Simulation summary

Compound, Case, Functional, Remark, Result
amorphous SiO2 with a free OH density of 1.4 nm⁻², "etch step (*O)2SiF2 + HF(g) + NH3(g) → (*O)SiF3 + *OH + NH3(g) (HF breaking the Si-O back bond, with NH3 as the proton's relay; once the site has reacted with 1 HF), attack on the 1.59 Å bond of the Si with pre-reaction bonds to F (1.58, 1.58 Å) and O (1.59, 1.61 Å), in a cell of 1.45 nm²", r²SCAN+rVV10, "not checked against measurements; one patch of a glass that a learned potential made; one site of one small amorphous model; the surface is metastable, as it has a lower form", co-adsorption energy of the two reactant molecules (negative if bound) -1.35 eV
β-Si3N4(10-10) surface with 4.5 NH2 groups and 4.5 NH groups per nm², "etch step (*N)Si(OH)3 + H2O(g) + H2O(g) → *NH + H2O(g) + Si(OH)4(g) (H2O breaking the last Si-N back bond, with a second H2O as the proton's relay; once the site has reacted with 2 H2O; the site also has a dative bond to *NH2), periodic slab with a lateral area of 1.32 nm²", r²SCAN+rVV10, not checked against measurements, co-adsorption energy of the two reactant molecules (negative if bound) -1.41 eV; E(separated products) − E(separated reactants) -0.24 eV; energy change on forming the adsorbed products from the separated reactants -1.90 eV; total desorption energy of the two gaseous products 1.66 eV